DFT results

Within DFT-r2SCAN, Au8Zn2Al3 (No. 65) is found to have a plasma frequency of 6.72 eV, a rms Fermi velocity of 10.2 ×10⁵ m/s, a resistivity times mean free path of 12.1 ×10⁻¹⁶ Ω m², a lowest plasma frequency of 6.01 eV, a highest plasma frequency of 7.84 eV and a resistivity times mean free path along best axis of 9.33 ×10⁻¹⁶ Ω m².
Within DFT-r2SCAN, Sr2PdCuAl4 (Amm2) is found to have a plasma frequency of 4.22 eV, a rms Fermi velocity of 5.95 ×10⁵ m/s, a resistivity times mean free path of 17.5 ×10⁻¹⁶ Ω m², a lowest plasma frequency of 3.63 eV, a highest plasma frequency of 4.65 eV and a resistivity times mean free path along best axis of 15.3 ×10⁻¹⁶ Ω m².
Within DFT-r2SCAN, ScMg2Au2 (No. 59) is found to have a plasma frequency of 4.06 eV, a rms Fermi velocity of 4.10 ×10⁵ m/s, a resistivity times mean free path of 13.7 ×10⁻¹⁶ Ω m², a lowest plasma frequency of 3.21 eV, a highest plasma frequency of 4.61 eV and a resistivity times mean free path along best axis of 11.3 ×10⁻¹⁶ Ω m².
YTe (No. 187) was studied in r2SCAN+rVV10, where its plasma frequency equals 2.46 eV, its rms Fermi velocity equals 4.87 ×10⁵ m/s, its resistivity times mean free path equals 41.0 ×10⁻¹⁶ Ω m², its lowest plasma frequency equals 2.36 eV, its highest plasma frequency equals 2.64 eV and its resistivity times mean free path along best axis equals 35.1 ×10⁻¹⁶ Ω m².
Ta2NbGe6 (No. 21) was studied in DFT-r2SCAN, where its plasma frequency equals 3.68 eV, its rms Fermi velocity equals 4.36 ×10⁵ m/s, its resistivity times mean free path equals 17.6 ×10⁻¹⁶ Ω m², its lowest plasma frequency equals 3.57 eV, its highest plasma frequency equals 3.82 eV and its resistivity times mean free path along best axis equals 16.4 ×10⁻¹⁶ Ω m².
Mg7Bi3N2 (No. 65) was studied in r2SCAN+rVV10, where its plasma frequency equals 3.15 eV, its rms Fermi velocity equals 4.98 ×10⁵ m/s, its resistivity times mean free path equals 26.0 ×10⁻¹⁶ Ω m², its lowest plasma frequency equals 2.98 eV, its highest plasma frequency equals 3.26 eV and its resistivity times mean free path along best axis equals 24.6 ×10⁻¹⁶ Ω m².
Within DFT-r2SCAN, Sr2PdAl4Si3 (P-4m2) is found to have a plasma frequency of 3.68 eV, a rms Fermi velocity of 6.82 ×10⁵ m/s, a resistivity times mean free path of 27.5 ×10⁻¹⁶ Ω m², a lowest plasma frequency of 1.12 eV, a highest plasma frequency of 4.43 eV and a resistivity times mean free path along best axis of 19.3 ×10⁻¹⁶ Ω m².
Rb3TlNp2Te6 (C2/m) was studied in r2SCAN+rVV10, where its plasma frequency equals 1.15 eV, its rms Fermi velocity equals 2.63 ×10⁵ m/s, its resistivity times mean free path equals 120 ×10⁻¹⁶ Ω m², its lowest plasma frequency equals 0.12 eV, its highest plasma frequency equals 1.46 eV and its resistivity times mean free path along best axis equals 75.5 ×10⁻¹⁶ Ω m².